Computed values

According to r²SCAN, Hg1 Mg1 Pt3 Si1 (R3m, No. 160) has a volume of 16 Å3/atom. At the r2SCAN+D3(BJ) level, ordered ScSbSe1.5Te1.5 (Pm, No. 6) (external pressure of 4 GPa) shows a volume of 26 Å3/atom.